We ran r2SCAN+D3(BJ)-ATM on Cu2ZrF8 (I422) and found that its net moment is 0.18 μB/atom. We ran r2SCAN+rVV10 on a sheet of 1T-CrTe2 (P-3m1) (2 layers) and found that its net moment is 0.86 μB/atom. When Nb2MoCo (Fm-3m) is calculated with HSE06, the net moment is 0.34 μB/atom. We ran HSE06 on orthorhombic RhCoW (Imm2) and found that its net moment is 0.61 μB/atom.